Li diffusion via vacancies in HfB₂ (space group P6/mmm, hexagonal) (replacing hafnium, with a hafnium-site vacancy as its partner) was studied in optB86b-vdW on r2SCAN geometries (remark: not checked against measurements; may not be converged with the cell's size), where its impurity–vacancy binding energy (positive if attractive) equals -0.52 eV.